Calculated properties

At the optB88-vdW//r²SCAN+rVV10 level, the reaction Ru(dmpd)* + H2 → RuH* + Hdmpd on amorphous HfO2 at an OH density of 6.7 per nm² on which Ru(dmpd)2 has reacted with a surface O-H* to give O-Ru(dmpd)* and Hdmpd (cell footprint 1.19 nm²) (remark: not checked against measurements; a structure isn't fully relaxed; one patch of a glass that a learned potential made; the precursor's own reaction is doubtful; the reference surface relaxed to a lower form) shows an overall reaction energy, separated reactants to separated products of 3.25 eV and an energy required to desorb the gaseous product of 3.33 eV.
At the rev-vdW-DF2//r²SCAN+rVV10 level, the reaction [C3H3N2]* + Ru(tmm)(CO)3 → [C3H3N2]Ru(tmm)(CO)2* + CO (Ru(tmm)(CO)3 = tricarbonyl(trimethylenemethane)ruthenium) at a full inhibitor layer of imidazole (bound by imidazole → C3H3N2* + ½ H2; 6.1 per nm²) on Cu (111), bare (cell footprint 1.48 nm²) (remark: not checked against measurements; from a constrained structure, not a true saddle) shows a TS energy relative to separated reactants of 2.77 eV and an energy barrier with respect to the adsorbed state of 3.16 eV.
At the r²SCAN+rVV10 level, the reaction Ta(NtBu)(NMe2)3 → Ta(NtBu)(NMe2)2* + NMe2* (Ta(NtBu)(NMe2)3 = (tert-butylimido)tris(dimethylamido)tantalum) at a full inhibitor layer of aniline (bound by aniline → C6H6N* + ½ H2; 2.7 per nm²) on bare W(110) (1.48 nm² cell) (remark: the inhibitors move aside, over an unknown barrier) shows a transition-state Bader charge of the reacting W atom of 0.36 e, a transition-state Bader charge of the reacting Ta atom of 2.42 e and a transition-state Bader charge of the reacting N atom of -1.17 e.
At the transition-state theory on ωB97M-V//r²SCAN+rVV10 level, the reaction Si-H* + Hf(NEtMe)4 → Si-NEtMe* + HfH(NEtMe)3 (Hf(NEtMe)4 = tetrakis(ethylmethylamido)hafnium) on SiO2(101) in the α-cristobalite phase functionalized with Si-H groups at 4.9 nm⁻² (1.63 nm² periodic slab, gas held at 10 Pa) (remark: r2SCAN+rVV10 missed its lab check on sticking probabilities; an unconfirmed saddle; with estimated vibrations) shows an activation energy of the reaction from the adsorbed state, from the local Arrhenius slope at 250 °C of 0.40 eV, a lg(k/s⁻¹) for the reaction starting from the adsorbed state, 250 °C of 4.9, a decadic logarithm of the reverse reaction rate constant, k in s⁻¹, at 250 °C of 10.9 and a log10 of the reactive sticking coefficient at 250 °C of -7.4.
According to transition-state theory on r²SCAN+rVV10, H2 adsorbed on TiN(111), with a full layer of O in the places of the next N, and H on one O in three, carrying the product of O-H* + MoF6 → O-MoF5* + HF (0.93 nm² cell, gas at 10 Pa) (remark: not checked against measurements) has a base-10 logarithm of the equilibrium fractional coverage of the intact adsorbate at 250 °C, without reactions of -7.1.
At the r²SCAN+rVV10 level, H2 adsorbed on a full inhibitor layer of isopropanol (bound by iPrOH → C3H7O* + ½ H2; 3.8 per nm²) on Ru (0001), bare (cell footprint 1.57 nm²) (remark: the adsorbed molecule has a nearly broken bond) shows a difference in cell dipole moment, after minus before adsorption (positive if its positive end points outward) of 0.02 e Å, a work function change upon adsorption of -0.04 eV, a zero-point energy correction to the adsorption energy of 0.07 eV and a molar entropy of adsorption (harmonic) at 250 °C and 1 bar of -111 J/(mol K).